| Compound | Space group | System | Theory | εzz (z normal to the (001) plane) [%] |
|---|---|---|---|---|
| tetragonal strontium zirconium oxide | I4/mcm | -2.4% (001) biaxial strain | GGA-PBEsol | 1.351 |
| rutile TiO2 | P42/mnm | -0.75% biaxial strain in the (001) plane | GGA-PBEsol | 0.514 |
| Al3GaEu | I-4m2 | +1% (001) biaxial strain | GGA-PBEsol | -0.757 |
| SnSiO4 | I41md | +2.4% biaxial strain in the (001) plane | r²SCAN | -1.147 |
| TaTiSr2O6 | P4/mmm | +1.5% (001) biaxial strain | GGA-PBEsol | -0.750 |
| ordered In0.75Ga0.25Se | I-42m | +1% (001) biaxial strain | LDA | -0.513 |
| Cu2CaO4 | I41/a | -4.5% (001) biaxial strain | r²SCAN | 2.379 |
| V2Al5 | P4/mbm | -0.5% biaxial strain in the (001) plane | GGA-PBEsol | 0.167 |
| Pb2Cs2Cl3Br3 | P-4m2 | +1% (001) biaxial strain | GGA-PBE | -0.314 |
| Ga3Cd2CoHo | P-4m2 | -3% (001) biaxial strain | GGA-PBE | 3.188 |
| CuVOTe | P4/nmm | +1% biaxial strain in the (001) plane | GGA-PBEsol | -0.686 |
| RuHfSr2O6 | I4/m | +2% (001) biaxial strain | GGA-PBEsol | -1.002 |